Simulation summary

Compound & Symmetry & measured & Functional & Remark & net spin moment [μ_B/atom] \\
\hline
Ta5O7 & P4/mmm & - & r2SCAN+rVV10 & - & 0.0 \\
ZrTa2O7 & C2/c & - & r2SCAN+rVV10 & - & 0.0 \\
CoNi$_6$ & P$\bar{6}$m2, hexagonal & - & DFT-r2SCAN & - & 0.9 \\
Na$_3$Os$_3$Mo$_5$O$_{24}$ & R3, rhombohedral & - & r2SCAN+U & the magnetic order is undecided & 0.0 \\
Sn2PO4 & P-3 & - & r2SCAN+rVV10 & - & 0.0 \\
SrSn$_2$Se$_5$ & C2/c, monoclinic & - & DFT-r2SCAN & - & 0.0 \\
Ga$_2$CrO$_5$ & P6$_3$/mmc, hexagonal & - & r2SCAN+U & the magnetic order is undecided & 0.2 \\
B$_2$S & P$\bar{3}$m1, trigonal & - & DFT-r2SCAN & - & 0.0 \\
Ti$_3$W$_5$Ir$_2$ & P4/mmm, tetragonal & - & DFT-r2SCAN & - & 0.0 \\
SrCa$_2$BiN$_3$ & P4mm, tetragonal & - & DFT-r2SCAN & - & 0.0 \\
GaHf$_3$N$_5$ & C2/m, monoclinic & - & DFT-r2SCAN & the magnetic order is undecided & 0.0 \\
V$_5$PdSb$_3$ & P6$_3$/mcm, hexagonal & - & DFT-r2SCAN & the magnetic order is undecided & 0.5 \\
Fe$_2$HfSe$_4$ & C2/c, monoclinic & - & HSE06+D3 & - & 0.0 \\
Mg$_2$HfSnO$_6$ & R3, rhombohedral & - & r2SCAN+U+rVV10 & - & 0.0 \\
NiCu$_2$GeP$_4$ & P2$_1$, monoclinic & - & r2SCAN+rVV10 & - & 0.0 \\
orthorhombic LaFeO$_3$ & - & saturation moment per atom 0.0088 μB (orthorhombic perovskite, single crystal, in a saturating field, weak ferromagnetic moment of canted antiferromagnet) & DFT-HSE06 & - & 0.0 \\